Simulation summary

* rhombohedral Ni7(TeO3)6Cl2 [#148]: r2SCAN+U magnetic moment 0.00 Bohr magnetons per atom
* orthorhombic Pd3SnO5 [#65]: r2SCAN+rVV10 average volume per atom 12.6 Å3/atom